Simulation summary

Crystal & Case & Theory & Remark & Distance from the attacked C to the leaving C [Å] & Distance from the attacked C to the molecule's Br [Å] & Distance from the molecule's Br to the transferred H [Å] & Distance from the leaving C to the transferred H [Å] \\
\hline
a-C:H with 36 at.% H (modeled as C$_{96}$H$_{54}$) & reaction C-C + HBr → C-Br + H-C of one molecule with one C-C bond, at one 1.57 Å bond picked as typical, with the attacked C bonded to 1 H and 3 C, and the leaving C to 4 C at angles of 98°, 104° and 121° to the bond, at the transition state & r²SCAN+rVV10 & the glass is a bond-switching model; the highest of 2 saddles; the product is barely a minimum & 2.66 & 2.38 & 2.62 & 1.09 \\